InGaZnO4 in P2/m, Co on Ga's site, Ga and Zn ordered in rows, charge +1, spin 3/2, about Cs symmetry, nucleus: Ga with 5 O at 1.86 to 2.14 Å, 3.32 Å from the atom with the most spin, mean of 2 alike
functional: HSE06 hybrid DFT
remark: the ground state is unsure; the isotropic part lacks core polarization
principal ⁶⁹Ga hyperfine value (smallest in size): 3.83 MHz
principal ⁶⁹Ga hyperfine value (middle in size): 4.61 MHz
principal ⁶⁹Ga hyperfine value (largest in size): 7.88 MHz

amorphous indium gallium zinc oxide with an atomic ratio of In:Ga:Zn = 1:1:2, O atom (bonded to 2 In and 1 Zn; 3.59 Å from the defect) at interstitial H (charge +1; as a hydroxyl; nearest metals Zn at 2.3 Å, In at 2.6 Å, In at 2.8 Å, Ga at 2.8 Å and Zn at 3.3 Å)
functional: r2SCAN meta-GGA
remark: not checked against measurements; a learned potential made the glass; without the cell's charged background, about 0.2 eV higher per unit of positive charge; with the core hole its sign may differ
initial-state O 1s binding-energy shift (relative to its element's mean in the defect-free film): -0.30 eV
initial-state O 1s binding-energy shift (relative to the same atom without the defect): 0.10 eV

4H-SiC, silicon vacancy defect complexed with nitrogen incorporated on the carbon sublattice (Vac<sub>Si</sub>–N<sub>C</sub>), 4H polytype, charge -2, spin 1/2, on the hexagonal site of C and the quasi-cubic site of Si, about C1 symmetry, nucleus: Si with 4 C at 1.84 to 1.90 Å, 1.84 Å from the atom with the most spin
functional: HSE06 hybrid DFT
remark: the isotropic part lacks core polarization
isotropic ²⁹Si hyperfine coupling a: 31.3 MHz
axial ²⁹Si hyperfine coupling b (A∥ = a + 2b): 1.21 MHz

the gas-phase reaction SiF4 → SiF3 + F
functional: r2SCAN+rVV10//PBE0-D3(BJ)
reaction enthalpy at 298 K: 671.9 kJ/mol